At the r²SCAN level, La2Ru3IrGe4 [P-4m2] shows an ε″ (interband, 0.5 eV) of 28, an ε″ (interband, 0.75 eV) of 27, an ε″ (interband, 1 eV) of 19, an ε″ (interband, 1.25 eV) of 14, an ε″ (interband, 1.5 eV) of 14 and an ε″ (interband, 2 eV) of 15.

At the r²SCAN level, cubic YCu₆O₈Br [Fm3̄m, cubic] shows an ε″ (interband, 0.5 eV) of 15, an ε″ (interband, 0.75 eV) of 11, an ε″ (interband, 1 eV) of 6.2, an ε″ (interband, 1.25 eV) of 4.2, an ε″ (interband, 1.5 eV) of 5.7 and an ε″ (interband, 2 eV) of 5.6.

According to r²SCAN, orthorhombic MgPtAl₂ [Cmcm, orthorhombic] has an ε″ (interband, 0.5 eV) of 56, an ε″ (interband, 0.75 eV) of 29, an ε″ (interband, 1 eV) of 25, an ε″ (interband, 1.25 eV) of 28, an ε″ (interband, 1.5 eV) of 20 and an ε″ (interband, 2 eV) of 9.3.

According to r²SCAN, Ba3SrMg8 [P3m1] has an ε″ (interband, 0.5 eV) of 79, an ε″ (interband, 0.75 eV) of 65, an ε″ (interband, 1 eV) of 44, an ε″ (interband, 1.25 eV) of 30, an ε″ (interband, 1.5 eV) of 17 and an ε″ (interband, 2 eV) of 8.0.

According to r²SCAN, tetragonal BaYTl₂ [P4/mmm, tetragonal] has an ε″ (interband, 0.5 eV) of 26, an ε″ (interband, 0.75 eV) of 20, an ε″ (interband, 1 eV) of 20, an ε″ (interband, 1.25 eV) of 24, an ε″ (interband, 1.5 eV) of 22 and an ε″ (interband, 2 eV) of 20.

According to r²SCAN, BaLaAu2Sn2 [P-3m1] has an ε″ (interband, 0.5 eV) of 23, an ε″ (interband, 0.75 eV) of 24, an ε″ (interband, 1 eV) of 22, an ε″ (interband, 1.25 eV) of 31, an ε″ (interband, 1.5 eV) of 25 and an ε″ (interband, 2 eV) of 10.

At the r²SCAN level, hexagonal MnFeSi [P6̄2m, hexagonal] shows an ε″ (interband, 3 eV) of 13 and an ε″ (interband, 5 eV) of 8.2.

According to r²SCAN, trigonal PtAg₂ [P3̄m1, trigonal] has an ε″ (interband, 0.5 eV) of 40, an ε″ (interband, 0.75 eV) of 39, an ε″ (interband, 1 eV) of 36, an ε″ (interband, 1.25 eV) of 17, an ε″ (interband, 1.5 eV) of 12 and an ε″ (interband, 2 eV) of 11.

According to r²SCAN, tetragonal Ti₂MoIr [P4/mmm, tetragonal] has an ε″ (interband, 3 eV) of 21 and an ε″ (interband, 5 eV) of 14.

According to r²SCAN, Ca2W2N5 [C2/m] has an ε″ (interband, 3 eV) of 4.7 and an ε″ (interband, 5 eV) of 6.3.

According to r²SCAN, trigonal CaMgPd₂Ge₂ [P3̄m1, trigonal] has an ε″ (interband, 3 eV) of 5.6 and an ε″ (interband, 5 eV) of 6.7.

At the r²SCAN level, monoclinic Ca₃Au₂Al₄ [C2/m, monoclinic] shows an ε″ (interband, 0.5 eV) of 57, an ε″ (interband, 0.75 eV) of 37, an ε″ (interband, 1 eV) of 29, an ε″ (interband, 1.25 eV) of 26, an ε″ (interband, 1.5 eV) of 26 and an ε″ (interband, 2 eV) of 17.

At the r²SCAN level, orthorhombic Co₃Cu₂Al₈ [Cmmm, orthorhombic] shows an ε″ (interband, 0.5 eV) of 65, an ε″ (interband, 0.75 eV) of 45, an ε″ (interband, 1 eV) of 31, an ε″ (interband, 1.25 eV) of 27, an ε″ (interband, 1.5 eV) of 19 and an ε″ (interband, 2 eV) of 12.

According to r²SCAN, hexagonal Zr₃C₂Sb [P6₃/mmc, hexagonal] has an ε″ (interband, 0.5 eV) of 60, an ε″ (interband, 0.75 eV) of 41, an ε″ (interband, 1 eV) of 31, an ε″ (interband, 1.25 eV) of 25, an ε″ (interband, 1.5 eV) of 22 and an ε″ (interband, 2 eV) of 16.

According to r²SCAN+rVV10, trigonal CoPd₂Te₆ [P3̄1m, trigonal] has an ε″ (interband, 0.5 eV) of 72, an ε″ (interband, 0.75 eV) of 50, an ε″ (interband, 1 eV) of 39, an ε″ (interband, 1.25 eV) of 37, an ε″ (interband, 1.5 eV) of 30 and an ε″ (interband, 2 eV) of 21.

At the r²SCAN+rVV10 level, trigonal SnTe₂ [P3̄m1, trigonal] shows an ε″ (interband, 3 eV) of 9.3 and an ε″ (interband, 5 eV) of 9.5.